Simulation summary

Within GW (G0W0@r2SCAN), brownmillerite In$_{2}$O$_{5}$Sr$_{2}$ [Ima2] is found to have a calculated bandgap of 2.8 eV.
CFN$_{2}$Y [P2$_{1}$/m] was studied in DFT (r2SCAN), where its calculated bandgap equals 3.7 eV.
Cd$_{2}$GeP$_{4}$Sn [I$\bar{4}$] was studied in GW (G0W0@r2SCAN), where its calculated bandgap equals 1.4 eV.
Cl$_{6}$Cu$_{2}$HgRb$_{2}$ [C2/m] was studied in hybrid DFT (HSE06), where its calculated bandgap equals 1.5 eV.